formula & case & method & remark & result \\
\hline
dissociative electron attachment to gas-phase CH2CHO yielding C2H3⁻ + O & parent molecule: vinoxy radical & B2GP-PLYP-D3(BJ)//ωB97X-D3(BJ) & not checked against measurements & 0 K thermochemical limit for the reaction 4.77 eV \\
an O vacancy near the interface of SiO2 on Si(001) (model 2) & 0.3 Å into the amorphous SiO2 from interface 1, total charge 0, reaction: Si-Si + H2O → Si-OH + H-Si & r²SCAN & one path at one site in one model; the bonds that change differ from those named; only H's modes are counted, with one too many at the saddle; not checked against measurements & forward-barrier shift from zero-point motion with hydrogen -0.024 eV; zero-point energy of the transition state minus that of the reactant state, with deuterium -0.017 eV; ΔZPE of the reverse barrier with hydrogen 0.079 eV; ΔZPE‡_rev (D) 0.056 eV; ΔZPE of reaction for H -0.103 eV; reaction-energy shift from zero-point motion for ²H -0.073 eV \\
gaseous PbH3 & name: lead trihydride & ωB97M-V//ωB97X-D3(BJ) & - & Pb 6p component of the MO emptied upon vertical ionization 66 %; H 1s component of the MO emptied upon vertical ionization 18 %; Pb 6s component of the MO emptied upon vertical ionization 12 %; r.m.s. radius of the orbital that loses an electron on vertical ionisation 1.8 Å \\
a-InGaZnO (In:Ga:Zn = 1:3:2) & Ga atom (neighbours O at 1.83, 1.83, 1.92 and 2.02 Å; nearest metal Zn at 2.89 Å; 2.49 Å from the defect) at an O vacancy (charge +2; the missing O was bonded to 1 In and 3 Ga; nearest metals Ga at 2.2 Å, In at 2.3 Å, Ga at 2.5 Å, Ga at 2.6 Å and Ga at 3.0 Å) & HSE06 ΔSCF on r2SCAN geometries & not checked against measurements; a learned potential made the glass; without the cell's charged background, about 0.2 eV higher per unit of positive charge & Ga 2p core-level shift (CLS) from the mean Ga binding energy in the pristine film 0.59 eV \\
isolated neutral He–Ne atom pair & lowest electronic state found, spin-unrestricted & scalar-relativistic r2SCAN & - & excess of α over β electrons at an interatomic distance of 2 Å 0.00; excess of α over β electrons at an interatomic distance of 2.2 Å 0.00; excess of α over β electrons at an interatomic distance of 2.4 Å 0.00 \\
bare Mo(110) & surface Mo atom (bonded to H and 10 Mo, and to 2 C of the adsorbate; level with the adsorbate-free surface's top heavy atom) beside the adsorbed product of the step Cu(acac)2 → Cu(acac)* + acac*, coverage 0.89 per nm² & PBEsol ΔSCF on r2SCAN+rVV10 geometries & its lab check passed, but had no case like this; the product may have lower forms & Mo 3d5/2 core-electron binding energy (CEBE) from EF on a scale anchored to one measured line 227.72 eV; Mo 3d5/2 binding energy shift relative to the substrate peak -0.18 eV \\
Si–Ge bond oxidation in Si(GeH3)(OH)2-GeH3 (SiGe cluster model) by aqueous H2SO5 & 3 further explicit waters, etchant at 1 mol/L, its parts already together, one-step oxidation & ωB97M-V/SMD//B3LYP-D4 & this method missed its lab check; a structure keeps a stray imaginary mode & electronic energy of the transition state relative to the separated reactants (Si-O forms, Ge-O forms, Si-Ge breaks, O-O breaks and 2 H transfers) 43.9 kJ/mol \\
amorphous In-Ga-Zn oxide (In:Ga:Zn = 5:1:6) & In atom (neighbours O at 2.03, 2.07, 2.09 and 2.10 Å; nearest metal Zn at 3.23 Å; 2.64 Å from the defect) at interstitial H (charge +1; as a hydroxyl; nearest metals Zn at 2.5 Å, Zn at 2.6 Å, In at 2.6 Å, In at 2.6 Å and In at 2.8 Å) & HSE06 on r2SCAN geometries & such values missed their lab check, which had only other elements; a learned potential made the glass & quadrupole coupling constant C_Q of ¹¹⁵In -151 MHz; asymmetry ηQ of the quadrupole coupling tensor 0.64 \\